Task: estimate the HSEsol result for the Zr2Ti2C3 (001) surface in No. 12 (5.3 Å thick film).
Answer: D(E) averaged from about 0.2 eV below to about 0.2 eV above EF 0.473 states/eV per atom

Task: estimate the HSE06 hybrid DFT result for a (010) film of MgHgS2 (about 9 Å thick (on the ordered crystal's own axes), with Cd for the outermost Hg).
Answer: theoretical lowest direct band-gap energy E_dir 2.360 eV